Simulation summary

PBEsol run on monoclinic tantalum tungsten nitride (Ta35WN18) [No. 8] finished: density = 15.93 g/cm³, energy above the convex hull of competing phases = 15 meV per atom, DOS at the Fermi level = 0.32 per eV per atom
RPBE run on LaNiRhGa2 [P4/nmm], (112) surface (remark: on (112), next to La and Rh) finished: E_ads(dissociated CH4, adjacent fragments, RPBE) = 0.54 eV
the study of a defect in HSE06 (on r2SCAN's structures) run on orthorhombic zinc(II) hydroxide (Zn(OH)2) [No. 19], In replacing Zn finished: E_C − E_D (HSE06) = 0.68 eV, HSE06 defect acceptor level above the VBM = 4.23 eV, deepest defect energy level above the VBM or below the CBM, whichever is closer (DFT-HSE06) = 0.68 eV
r2SCAN run on BaSiO3 [Pnma] finished: ΔH_f = -3.15 eV per atom; vs observed: BaSiO3 (P212121): formation enthalpy -1623.6 kJ/mol (298 K)
HSE06 run on tetragonal Li16O7(O2) [No. 139] finished: cell volume per atom = 8.3 Å3/atom
r2SCAN+rVV10 run on Li2CO3·H2O [P21/c], (101) surface (remark: about 1.0 eV less on a face of like energy) finished: VBM depth below vacuum (semi-local functional) = 6.81 eV, electron affinity (semilocal DFT) = 0.72 eV
HSE06 run on Mg3AsN [P63/mmc] finished: calculated energy band gap = 1.92 eV
HSE06 run on Cs3InI4 [Im-3m] finished: calculated energy band gap = 3.30 eV
PBEsol run on cubic Hf3N4 [I-43d] finished: shear modulus = 147 GPa, E = 370 GPa
r2SCAN+rVV10 run on monoclinic strontium tin arsenide (SrSnAs2) [No. 15] finished: density = 5.08 g/cm³, energy above the convex hull of competing phases = 45 meV per atom, E_coh = 3.61 eV per atom
PBEsol run on monoclinic La2CeYTi2O10 [No. 6] (remark: the magnetic order is undecided) finished: net magnetization = 0.06 μ_B/atom
r2SCAN+rVV10 run on monoclinic Ni-Rh-Bi compound NiRhBi4(10-1) surface [No. 10], spin polarisation off finished: surface energy = 0.95 J/m²
r2SCAN run on Na2Mg3W5N10 [R3m] finished: compression modulus = 226 GPa
RPBE run on tetragonal Ta-W-Co-Sn compound TaWCoSn(001) surface [No. 139], slab: large finished: RPBE adsorption energy of H = 0.28 eV
r2SCAN run on Y7InN7 [P4/nmm] finished: net magnetization = 0.00 μ_B/atom
r2SCAN+rVV10 run on MgCd4O5 [R-3m] finished: shear modulus = 61 GPa, E = 162 GPa
band alignment (HSE06, as a correction to r2SCAN) run on monoclinic yttrium magnesium tantalum oxide (YMg2TaO6) [No. 7], (010) face, against: SiC finished: HSE06 conduction band offset relative to cubic SiC = 2.13 eV, valence-band discontinuity ΔE_v seen by holes from cubic SiC (HSE06 hybrid functional) = 1.60 eV, lower of the HSE06 electron and hole injection barriers from cubic SiC at the lowest-energy surface = 1.60 eV
RPA, on RPBE's structures run on cubic Zr-Ni-Bi compound ZrNiBi(111) surface [No. 216], sites: 2 finished: CO adsorption energy (RPA) = -2.17 eV
r2SCAN+rVV10 run on rhombohedral caesium nitrate (CsNO3) [No. 167], (10-14) face finished: surface energy = 0.04 J/m²
PBEsol run on NaNi17CuIn36Sn5 [P1] finished: net magnetization = 0.00 μ_B/atom
r2SCAN run on triclinic HgSi7(P2O7)8 [No. 2], spin polarisation off finished: ΔH_f = -2.35 eV per atom
r2SCAN run on Cu3Au-type ZrIr3 finished: net magnetization = 0.00 μ_B/atom
r2SCAN run on trigonal Cs-Cu compound CsCu6 [No. 164], spin polarisation off finished: calculated energy band gap = 0.00 eV
r2SCAN+rVV10 run on trigonal InGeAsO6 [No. 149] finished: ΔH_f = -1.76 eV per atom
r2SCAN run on Y5SiSe4 [Immm], (010) surface finished: E_vac − E_F = 2.69 eV
r2SCAN+rVV10 run on Ba7Sb2Te4 [P1] finished: net magnetization = 0.00 μ_B/atom
r2SCAN run on tetragonal Ti-Mn-Cu-Cd compound Ti4MnCu3Cd2 [No. 99] finished: density = 7.23 g/cm³, energy above the convex hull of competing phases = 33 meV per atom, E_coh = 3.68 eV per atom, DOS at the Fermi level = 0.37 per eV per atom
r2SCAN run on Re3Co [Pmmn] finished: density = 18.91 g/cm³, energy above the convex hull of competing phases = 12 meV per atom, E_coh = 6.84 eV per atom, DOS at the Fermi level = 0.71 per eV per atom
r2SCAN+rVV10 run on monoclinic hafnium tin selenide (HfSnSe4) [No. 10] finished: calculated energy band gap = 0.00 eV
r2SCAN run on hexagonal La-Pt-Hg compound LaPt4Hg [No. 186] finished: ΔH_f = -0.74 eV per atom
r2SCAN run on zinc-blende GeSi finished: density = 3.92 g/cm³, energy above the convex hull of competing phases = 14 meV per atom, E_coh = 4.26 eV per atom
r2SCAN+rVV10 run on orthorhombic molybdenum gallium germanide (Mo3Ga2Ge4) [No. 43] (remark: the magnetic order is undecided) finished: highest magnetic moment on any atom = 0.31 μ_B, μ_0M_s = 0.09 T, absolute spin polarisation at the Fermi level = 15 %, FM stabilisation energy against the most favourable competing order = 2.5 meV per magnetic atom